Calculated properties

When CuRh8 (space group I4/mmm) (8 GPa) is calculated with PBEsol, the mean density of states in a window of roughly ±0.2 eV centred on E_F is 1.598 states/eV per atom.